Calculated properties

Q: What does LDA give for the point defect Sr_W in chi-Co3W (1 in 6) (remark: doubtful: it includes the strain energy of another functional's geometry)?
A: The substitutional energy is 4.36 eV.

Q: What does HSE03 give for a nanosheet of hexagonal AsCo2Te2 (P6_3/mmc) (1 layer)?
A: The calculated energy band gap is 0.00 eV.

Task: estimate the r²SCAN result for a (10-10)-oriented hexagonal Ge2IrLa3Sn3 surface (P-62m) (19.8 Å film) (remark: doubtful: the cells may differ in a second way, such as a distortion that only some of them made, so their differences needn't come from the stated change).
Answer: surface formation energy 0.56 J m-2

Task: estimate the PBEsol result for the (100) surface of VW8 (I4/mmm) (18.8 Å film).
Answer: surface formation energy 4.31 J m-2

Q: What does PBEsol give for the (001) surface of Ni2Cu (I41/amd) (15.7 Å film) (remark: doubtful)?
A: The near-E_F spin polarization is -69.74 %.

Task: estimate the HSE06 result for Sb substituting for Sn in ScRuPtSn (I-4m2) (1 in 8).
Answer: electronic density of states near the Fermi level (within about 0.4 eV) 0.224 states/eV per atom

Q: What does MS-B86bl give for the point defect Hf_Sc (12-fold site) in hexagonal Sc6Te2Zn (P-62m) (1 in 18)?
A: The electronic density of states near the Fermi level (within about 0.4 eV) is 1.002 states/eV per atom.

Q: What does HSE06 give for the (010) surface of Cd2SeTe (Cm) (6.7 Å film)?
A: The mean nearest-neighbor separation is 2.662 angstrom, the film thickness measured between the outermost atomic centers is 4.989 angstrom and the separation of the closest pair of atoms is 2.578 angstrom.

Task: estimate the HSE06 result for the neutral point defect Vac_V in monoclinic ScVO4 (scandium vanadate) (P2/c) (48-atom cell).
Answer: mean radial displacement of the defect's first coordination shell (positive outward) 0.072 angstrom and greatest distance moved by any host atom 0.287 angstrom

Q: What does r²SCAN give for orthorhombic Ge3Pb5 (Fmm2)?
A: The mass density is 7.617 g/cc, the mean nearest-neighbor separation is 2.673 angstrom, the a is 8.902 angstrom, the b lattice parameter is 9.213 angstrom, the lattice parameter c is 13.33 angstrom and the average distance d_avg from Pb to the 4 nearest atoms is 2.898 angstrom.

Q: What does r2SCAN-L give for tetragonal La2Sb (P4/nmm)?
A: The electronic density of states near the Fermi level (within about 0.2 eV) is 1.097 states/eV per atom.

Task: estimate the HSE12s result for a (11-20)-oriented rhombohedral Cd5SSe3Te surface (R3m) (8.6 Å film).
Answer: calculated E_g^dir 2.189 eV

Q: What does r2SCAN+D3(BJ) give for trigonal HfSe2Te2Ti (P-3m1)?
A: The electronic density of states near the Fermi level (within about 0.4 eV) is 0.441 states/eV per atom.

Q: What does r²SCAN give for the (11-20) surface of Zr2TiN (P63/mmc) (4.8 Å film)?
A: The mean nearest-neighbor separation is 2.287 angstrom, the film thickness measured between the outermost atomic centers is 3.144 angstrom and the separation of the closest pair of atoms is 2.087 angstrom.

Q: What does r2SCAN+rVV10 give for rhombohedral Co3NiO8 (R-3m)?
A: The volume is 9.7 Å3/atom.

Task: estimate the r²SCAN result for Sb substituting for Cd in SnCdSe2 (P4/mmm) (1 in 8).
Answer: a 4.155 angstrom, lattice parameter c 5.874 angstrom, mean dopant–neighbour distance over the 6 closest atoms 2.938 angstrom and volume change per atom 1.312 %